Simulation summary

calcium iron nickel phosphide (CaFe3NiP12) [R-3, #148]
functional: r2SCAN
net moment: 0.0 μB per atom

Ba-Ca-Mg-Bi compound Ba3CaMg5Bi6 [Cm, #8]
functional: r2SCAN
net moment: 0.0 μB per atom